Computed values

At the DFT (r2SCAN) level, Rh interstitial migration in Ti2N (space group No. 136) shows a local magnetic moment on Rh in the transition state of 0 Bohr magnetons, a relaxation volume at the saddle point of 14.1 Å³, a closest Rh-Ti contact in the saddle-point configuration of 2.15 Å and a closest Rh-N contact in the saddle-point configuration of 2.56 Å.